Formula; Case; Theory; Remark; Result
an isolated pair of neutral Ne and Ga atoms; lowest electronic state found, head-on collision, by centre-of-mass energy; scalar-relativistic ωB97M-V; not checked against measurements; "distance of closest approach (at 1000 eV) 0.4239 Å; distance of closest approach (at 3000 eV) 0.2782 Å"
two-atom system of uncharged He and Au in free space; lowest electronic state found, head-on collision, vs. center-of-mass energy; scalar-relativistic ωB97M-V; not checked against measurements; "distance of closest approach (at 1000 eV) 0.3054 Å; distance of closest approach (at 3000 eV) 0.1864 Å"
an isolated pair of neutral Sc and Co atoms; lowest electronic state found, head-on collision, by centre-of-mass energy; scalar-relativistic PBE0; not checked against measurements; "distance of closest approach (at 1 eV) 1.463 Å; distance of closest approach (at 3 eV) 1.392 Å; distance of closest approach (at 10 eV) 1.262 Å; distance of closest approach (at 30 eV) 1.100 Å; distance of closest approach (at 100 eV) 0.884 Å; distance of closest approach (at 300 eV) 0.691 Å"
two-atom system of uncharged Li and Ba in free space; lowest electronic state found, head-on collision, vs. center-of-mass energy; scalar-relativistic ωB97M-V; not checked against measurements; "distance of closest approach (at 1 eV) 2.466 Å; distance of closest approach (at 3 eV) 1.919 Å; distance of closest approach (at 10 eV) 1.473 Å; distance of closest approach (at 30 eV) 1.139 Å; distance of closest approach (at 100 eV) 0.799 Å; distance of closest approach (at 300 eV) 0.558 Å"